Computed values

Within r²SCAN with HSE06 band edges, interstitial Li in β-SrCN2 (R-3m) (in the growth that favours it most) (remark: further charges may be stable) is found to have a formation energy E_f of the defect with charge +1 for a Fermi level at the top of the valence band of -2.58 eV and a formation energy E_f of the defect with charge -1 for a Fermi level at the top of the valence band of 5.08 eV.
The (100) facet of cubic antiperovskite Ca₃GeO (Pm3̄m, cubic) (terminated by half a layer of Ca₂O, with CaGe beneath, from the bulk band edges) was studied in r²SCAN (remark: The ionisation energy lies outside the usual range, so it may be wrong), where its ionization energy equals 1.57 eV.
Within r²SCAN+rVV10 with HSE06 band edges, interstitial As in CaAl2Si2-type BaMg2As2 (P-3m1) (remark: further charges may be stable) is found to have a charge-state transition level (0/-) referenced to the VBM of 1.16 eV and a charge-state transition level (0/-) under the CBM of 0.51 eV.
Within r²SCAN with HSE06 band edges, H at an interstitial site (Hᵢ) in strontium tungstate (P4/nbm, tetragonal) (at the chemical potential limit most favorable to the defect) is found to have a defect formation enthalpy with the Fermi energy at midgap of 0.71 eV.
A Mg-on-Cu substitution (Mg(Cu)) in emplectite BiCuS₂ (at the chemical potential limit most favorable to the defect) was studied in r²SCAN+rVV10 with HSE06 band edges (remark: further charges may be stable), where its formation energy E_f of the defect with charge +1 for a Fermi level at the top of the valence band equals -0.02 eV and its formation energy E_f of the defect with charge 0 for a Fermi level at the top of the valence band equals 1.09 eV.
Within HSE, interstitial H in MgPd2PtO6 (Cmmm) is found to have a charge-state transition level (+/0) referenced to the VBM of 0.47 eV and a charge-state transition level (+/0) under the CBM of 0.02 eV.
The (100) surface of ZrSe2S (P21/m) (ending in Se over S) was studied in r²SCAN+rVV10, where its energy of occupied surface states above the valence band maximum equals 0.18 eV and its isotropic part of the surface stress tensor (positive for tension) equals -0.2 N/m.
A Li-on-Mg substitution (Li(Mg)) in inverse spinel magnesium gallate (Imma, orthorhombic) was studied in r²SCAN with HSE06 band edges (remark: further charges may be stable), where its zero-phonon energy for electron capture at a centre of charge 0 equals 2.99 eV, its Franck–Condon shift for electron capture at charge 0 equals 1.18 eV, its avg. phonon energy (e⁻ capture at q = 0) equals 58 meV, its Huang–Rhys factor (lower bound) for electron capture in the 0 charge state equals 20.3, its classical electron capture barrier for charge state 0 equals 0.70 eV and its vertical emission energy for radiative electron capture by the 0 state equals 1.81 eV.
A Li-on-Ca substitution (Li(Ca)) in parawollastonite (calcium metasilicate) (P2₁/c, monoclinic) (atomic position 4e: 0.03, 0.12, 0.25) was studied in r²SCAN with HSE06 band edges (remark: further charges may be stable), where its charge-state transition level (0/-) referenced to the VBM equals 1.97 eV and its charge-state transition level (0/-) under the CBM equals 4.74 eV.
The (001) facet of BaCrP₂O₇ (P1̄, triclinic) (BaO-terminated, with PO₂ beneath) was studied in r²SCAN+U, where its energy of occupied surface states above the valence band maximum equals 0.32 eV and its isotropic part of the surface stress tensor (positive for tension) equals -0.3 N/m.
Sc on Sr's site in SrSc2S4 (Pnma) (in the growth that favours it most) was studied in r²SCAN with HSE06 band edges (remark: further charges may be stable), where its formation energy E_f of the defect with charge +1 for a Fermi level at the top of the valence band equals -0.69 eV, its formation energy E_f of the defect with charge 0 for a Fermi level at the top of the valence band equals 1.20 eV and its formation energy E_f of the defect with charge -1 for a Fermi level at the top of the valence band equals 4.14 eV.
Within DD-RSH-CAM, a W-on-Y substitution (W(Y)) in YAG garnet is found to have a FWHM at 300 K of the luminescence from electron capture by a centre of charge +2 of 0.80 eV.
A S-on-Cl substitution (S(Cl)) in C₁₁H₁₆Cl₃N₅Pd (P1̄, triclinic) (2i position, fractional coordinates 0.05, 0.89, 0.79) was studied in DD-RSH-CAM (remark: further charges may be stable), where its charge-state transition level (0/-) referenced to the VBM equals 3.25 eV and its charge-state transition level (0/-) under the CBM equals 2.57 eV.
The (0001) surface of WFeP8 (P-31c) (ending in half a plane of Fe over P) was studied in r²SCAN, where its out-of-plane displacement of outer iron atoms (positive away from the slab centre) equals -0.16 Å.
Within HSE, Va(Al)-mediated Zr(Al) diffusion in θ-alumina (C2/m, monoclinic) (doubly negative) is found to have a migration energy (Em) parallel to [0 1 0] of 2.44 eV.
Within r²SCAN+rVV10 with HSE06 band edges, a N-on-S substitution (N(S)) in zirconium trisulfide (P2₁/m, monoclinic) (atomic position 2e: 0.63, 0.25, 0.83) is found to have a photoluminescence linewidth at 300 K for recombination of a valence-band hole with the defect in charge state -1 of 0.40 eV.